Compound, Space group, Case, Functional, Remark, Formation energy [eV]
Ti2NbMoN4, P-3m1, "neutral N vacancy (next to 3 Nb and 3 Ti), 32-atom cell, from the pure elements", PET-MAD-S 1.6 (machine-learned potential), -, 3.50
SnSi3, R-3m, "point defect V_{Si}⁰ (next to 1 Si and 3 Sn), supercell size: 32 atoms, chemical potential limit: Si-rich", GGA-PBEsol, -, 1.09
t-HfO2, -, "point defect V_{O}⁰, biaxially strained by +1% in the (001) plane, supercell of 24 atoms, hafnium-rich", MACE-MPA-0 (machine-learned potential), -, 0.26
L21 VFe2Sn, -, "point defect Va_{V}⁰, 32-atom simulation cell, with respect to the elemental phases", r²SCAN, not the ground state; doubtful: it includes the strain energy of another functional's geometry, 2.36
GeSi15, Cm, "point defect V_{Si}⁰ (site 14 of 15), supercell size: 48 atoms, chemical potential limit: Si-rich", r²SCAN, doubtful, 3.00
Mg2Zn5O7, R3m, "point defect V_{Zn}⁰ (site 3 of 5), 42-atom simulation cell, with respect to the elemental phases", r²SCAN, -, 6.09
TaMoS3Se, P3m1, "neutral Mo vacancy, 24-atom cell, from the pure elements", PET-OMat-S (machine-learned potential), doubtful: it includes the strain energy of another functional's geometry, 5.33
MoVS2Se2, P-6m2, "point defect S_{Mo}⁰, 24-atom simulation cell, with respect to the elemental phases", revPBE, doubtful: it includes the strain energy of another functional's geometry, 5.86
InGaPSb, P3m1, "point defect Sb_{P}⁰, -2.4% biaxial epitaxial strain on (0001) (ordered-phase indexing), 36-atom simulation cell, elemental phases as reference", r²SCAN, doubtful: it includes the strain energy of another functional's geometry, 0.52
TaC, P6_3mc, "point defect V_{Ta}⁰ (site 2 of 3), supercell size: 36 atoms, chemical potential limit: Ta-rich", GGA-PBE, doubtful: it includes the strain energy of another functional's geometry, 4.41
Mo3B2, P4/mbm, "point defect V_{Mo}⁰ (12-fold site), supercell size: 30 atoms, chemical potential limit: Mo-rich", GGA-PBEsol, doubtful: it includes the strain energy of another functional's geometry, 1.91
Ga2BiSe4, P4/nnc, "point defect Cu_{i}⁰, 28-atom simulation cell, with respect to the elemental phases", LDA, -, 1.24